DFT results

Formula & Symmetry & System & Functional & Remark & Result \\
\hline
baddeleyite-type HfO₂ & - & pair made of C replacing O and Sn replacing Hf, on the O site with 4 Hf neighbours at a mean 2.20 Å, net spin 1 μB at charge -1 and 0 μB at charge -2 & r²SCAN & one charge is never the lowest (negative U); the host also self-traps holes; such values missed their lab check & emission width at 0 K (hole capture at charge -2) 0.48 eV \\
wurtzite AlN & P63mc & interstitial Al, net spin 1 μB at charge 0 and 0 μB at charge -1, in a metastable form at charge 0 & DD-r2SCAN & such values missed their lab check & emission width at 0 K (hole capture at charge -1) 0.41 eV \\